Calculated properties

compound; space group; functional; result
C4H14Br4N2Pd; P21/c; r²SCAN+rVV10; "bulk over shear modulus 2.24; longitudinal sound speed 3.24 km/s; transverse sound speed 1.71 km/s; mean sound speed 1.91 km/s; Debye temperature 255 K; minimum lattice thermal conductivity 0.74 W/(m K)"
Y2Sc4Ga3N3; C2/c; r2SCAN meta-GGA; energy of formation -1.4 eV per atom
SrCdO2H2Cl2; P3m1, No. 156; r²SCAN+rVV10; "mean Bader basin volume (Sr) 17.1 Å³; mean Bader basin volume (Cd) 16.3 Å³; mean Bader basin volume (O) 16.5 Å³; mean Bader basin volume (H) 2.4 Å³; mean Bader basin volume (Cl) 29.4 Å³"
VZn2O4; P4122, No. 91; HSE06 hybrid DFT; calculated band gap 2.8 eV